Simulation summary

Compound	Space group	Case	Method	Remark	Result
S adatom on freestanding monolayer 1T-HfS2	-	-	HSE06 hybrid DFT	a charge is only barely stable; such values missed their lab check	ε(2-/0) − Ev 2.12 eV; Ec − ε(2-/0) 0.06 eV; ε(0/-2) vs. vacuum -4.94 eV
BPSG dielectric containing three boron and two phosphorus atoms per 14 silicon atoms (represented by Si28B6P4O75)	-	reaction P-O + HF → P-F + H-O of one molecule with one P-O bond, single representative site, bond length 1.56 Å, bond angle 134° at the leaving O, nearest neighbors 4 O for the attacked P and 1 P and 1 Si for the leaving O	transition-state theory on r2SCAN+rVV10	not checked against measurements; the glass is a bond-switching model; the highest of 2 saddles; the H passes by way of another atom; a higher saddle may lie on the way; no tunnelling or back reaction	log10 of the pre-exponential factor in s⁻¹ at 25 °C, including the zero-point contribution 13.3; intrinsic rate constant at 400 °C with the molecule in place at the bond (log10 of the value in s⁻¹) 2.1; log₁₀ of the pseudo-first-order rate constant per bond in s⁻¹, in equilibrium with gas at 1 bar and 400 °C -0.5; log10 of the pre-exponential factor in s⁻¹ at 400 °C, including the zero-point contribution 12.5; intrinsic rate constant at 900 °C with the molecule in place at the bond (log10 of the value in s⁻¹) 6.3; log₁₀ of the pseudo-first-order rate constant per bond in s⁻¹, in equilibrium with gas at 1 bar and 900 °C 2.1
bare W(110) slab	-	bis(cyclopentadienyl)ruthenium adsorbed, 1.13 nm² periodic slab model	r2SCAN+rVV10	crowded by its periodic images; the adsorbed molecule has a nearly broken bond	nearest-neighbor distance from the molecule's Ru to surface W 2.32 angstrom; nearest-neighbor distance from the molecule's C to surface W 2.19 angstrom; maximum relative elongation of the molecule's Ru–C bonds on adsorption 83 %; q_Bader of the adsorbed molecule -2.45 e
Cu	Fm-3m	pair of substitutional silver (replacing copper) and interstitial carbon atoms, cell with 108 lattice sites, defect–defect distance 3.06 Å, 3 bridging host atoms, C 6-fold coordinated to Cu	r2SCAN meta-GGA	-	minimum C-Cu distance 1.91 angstrom
the reaction CNC(CH3)(O)NC* → CNC(CH3)NC* + O* on Ni(111)	-	-	r2SCAN+rVV10//rev-vdW-DF2	not checked against measurements	ΔE_rxn (species adsorbed separately) -1.32 eV
4H-SiC	P63mc	point defect H_i, 4H phase, 1 × 10^20 cm^-3 of defects with charge +1, ignoring scattering by free carriers, mean over crystal directions	r2SCAN + T-matrix and Boltzmann transport	this method missed its lab check on dopants that give free carriers; the defect's scattering is probably a little low; rough, as an atom is too loosely held to be harmonic	lattice thermal conductivity suppression (1 − κL/κL,0) at room temperature 45 %; thermal resistivity increment ΔW (300 K) 1.9 m K/kW
*SiCl2 → *SiCl + *Cl over Ir(111)	-	-	harmonic transition-state theory on r2SCAN+rVV10//rev-vdW-DF2	the same calculation in rev-vdW-DF2 missed its lab check on barriers	log10 of the rate constant of the forward reaction in s⁻¹ at 200 °C 10.6; log10 of the rate constant of the forward reaction in s⁻¹ at 300 °C 11.0; log10 of the rate constant of the forward reaction in s⁻¹ at 400 °C 11.3; common logarithm of the rate constant of the back reaction in s⁻¹ per site, at 300 °C and unit coverages 7.7; log10 of the reaction probability per incident gas molecule at 300 °C 0.0
the reaction Co(PF3)2* → Co(PF3)* + PF3* on Co/Si-terminated CoSi(100)	-	-	harmonic transition-state theory on r2SCAN+rVV10//rev-vdW-DF2	the same calculation in rev-vdW-DF2 missed its lab check on barriers; the energy of spin polarization is rev-vdW-DF2's; no saddle, as the path falls straight to the products; the slab's lower magnetic state isn't used	common logarithm of the rate constant of the back reaction in s⁻¹ per site, at 300 °C and unit coverages 11.2